At the r2SCANh level, Hf8NO32Sn7 (No. 69) shows a magnetic moment per atom of 0.02 Bohr magnetons per atom.
At the r²SCAN level, Cd2GeTe4 (No. 82) shows a magnetic moment per atom of 0.00 Bohr magnetons per atom.
At the r2SCAN+U level, Au2GeNiO4 (No. 10) shows a magnetic moment per atom of 0.00 Bohr magnetons per atom.
At the GGA-PBEsol level, CCrMo (No. 14) shows a magnetic moment per atom of 0.00 Bohr magnetons per atom.
At the r2SCAN+rVV10 level, ordered Hg0.8Cd0.2Se (No. 119) shows a magnetic moment per atom of 0.00 Bohr magnetons per atom.
At the r²SCAN level, Ca3Mg4In4 (Immm) shows a magnetic moment per atom of 0.00 Bohr magnetons per atom.
At the GGA-PBEsol level, Cu2OTi3 (No. 213) shows a magnetic moment per atom of 0.00 Bohr magnetons per atom.
At the r2SCAN+rVV10 level, Li2Pb2S3 (P-3m1) shows a magnetic moment per atom of 0.00 Bohr magnetons per atom.
At the r2SCAN+rVV10 level, BaBiCu (No. 194) shows a magnetic moment per atom of 0.00 Bohr magnetons per atom.
At the r²SCAN level, Sb24BAs7S48 (Cm) shows a magnetic moment per atom of 0.00 Bohr magnetons per atom.
According to HSEsol, PbMg17Zn18Se18S18 (P3m1) has a magnetic moment per atom of 0.00 Bohr magnetons per atom.
According to r2SCAN+U, O6SrW2 (No. 12) (remark: the magnetic order is undecided) has a magnetic moment per atom of 0.22 Bohr magnetons per atom.
According to rev-vdW-DF2, AsBiSe3 (No. 160) has a magnetic moment per atom of 0.00 Bohr magnetons per atom.
According to r²SCAN, B4HfTa3 (No. 25) has a magnetic moment per atom of 0.00 Bohr magnetons per atom.
At the HSE level, AgGeLa3Se7 (No. 173) shows a magnetic moment per atom of 0.00 Bohr magnetons per atom.
According to r²SCAN, CsGaO2 (Fd-3m) has a magnetic moment per atom of 0.00 Bohr magnetons per atom.
According to r2SCANh, Ca23CrO32Sn4 (No. 10) (remark: the magnetic order is undecided) has a magnetic moment per atom of 0.07 Bohr magnetons per atom.
At the r2SCAN+rVV10 level, delafossite cuprous aluminate (No. 166) shows a magnetic moment per atom of 0.00 Bohr magnetons per atom.
According to r²SCAN, Hf4SiN2H (Cmcm) has a magnetic moment per atom of 0.00 Bohr magnetons per atom.
At the r²SCAN level, Hg3KPd2 (No. 191) shows a magnetic moment per atom of 0.00 Bohr magnetons per atom.
According to r²SCAN, Ge2LaNiRu (No. 129) has a magnetic moment per atom of 0.00 Bohr magnetons per atom.
According to r2SCAN+rVV10, CdK2N12 (No. 12) has a magnetic moment per atom of 0.00 Bohr magnetons per atom.
At the r²SCAN level, Cr7N16Re (No. 187) (remark: the magnetic order is undecided) shows a magnetic moment per atom of 0.04 Bohr magnetons per atom.
According to r²SCAN, DyAsO4 (I41/amd) (remark: 4f moments left out) has a magnetic moment per atom of 0.00 Bohr magnetons per atom.